First-principles data

compound, space group, case, functional, remark, defect formation energy [eV]
CdHg2S2Se, C2, "neutral Cu_i, 24-atom cell, from the pure elements", LDA, doubtful: it includes the strain energy of another functional's geometry, 0.84
Ca2TiIr3, P63/mmc, "neutral V_Ti, 36-atom cell, from the pure elements", r2SCAN+SOC, doubtful: it includes the strain energy of another functional's geometry, 3.34
BN, P-6m2, "neutral V_N (site 1 of 2), 48-atom cell, B-rich", rVV10, -, 5.11
LaZnF5, C2/c, "neutral O_i, 28-atom cell, from the pure elements", r2SCAN+D3(BJ), -, 2.32
TiW2MoAl12, Pmm2, "neutral Mo_W (site 2 of 2), 32-atom cell, from the pure elements", r2SCAN-L, doubtful: it includes the strain energy of another functional's geometry, -0.66
WTi7Si5Ge3, Pm, "neutral Ti vacancy (site 6 of 7), 32-atom cell, from the pure elements", r2SCAN-L, doubtful: it includes the strain energy of another functional's geometry, 1.84
NaBaGaF6, P312, "neutral V_F, 27-atom cell, from the pure elements", GGA-PBEsol, -, 5.68
Ga2BiSbO8, Cmmm, "neutral Bi vacancy, 48-atom cell, from the pure elements", r2SCAN+D4, -, 11.44
VNi2Te3, P21/m, "neutral v_Ni (8-fold site), 24-atom cell, from the pure elements", HSE06+D3(BJ), doubtful: it includes the strain energy of another functional's geometry, 1.15
SnZr2MoS8, C2/m, "neutral Zr_i, 24-atom cell, from the pure elements", PET-MAD-S 1.6 (machine-learned potential), -, -3.55
YbMgGe, Pnma, "neutral Ge_Mg, 24-atom cell, from the pure elements", GGA-PBEsol, -, 0.43
CsRbPdS2, Imm2, "neutral Rb_i, 35-atom cell, from the pure elements", GGA-PBEsol, -, 1.76
Ta4NbW11, P-4m2, "neutral V_W (site 1 of 7), 32-atom cell, from the pure elements", r²SCAN, -, 4.44
filled skutterudite ThFe4P12, -, "neutral Li_i, 34-atom cell, from the pure elements", r²SCAN, -, 1.77
LaIr4B4, P42/n, "neutral H_i, 36-atom cell, from the pure elements", r²SCAN, -, 0.78
W3Ti5Si8, Pmm2, "neutral Si vacancy (site 2 of 4), 32-atom cell, from the pure elements", MACE-MPA-0 (machine-learned potential), -, 1.60